Calculated properties

Q: What does transition-state theory on HSE06-D3(BJ)//r2SCAN+rVV10 give for the reaction C8H17S* + H* → OctSH at a full inhibitor layer of 1-octanethiol (bound by OctSH + OH* → C8H17S* + H2O; 4.5 per nm²) on a-Al2O3 (7.2 OH/nm²) (1.11 nm² cell) (remark: r2SCAN+rVV10 missed its lab check on layers' densities and losses; one patch of a glass that a learned potential made; the saddle may be that of another motion; the slab has a lower form)?
A: The Ea(forward, 250 °C) in the Arrhenius rate law is 1.20 eV, the common logarithm of the forward-reaction rate coefficient in s⁻¹ at 250 °C is 2.1 and the decadic logarithm of the reverse reaction rate constant, k in s⁻¹, at 250 °C is 8.8.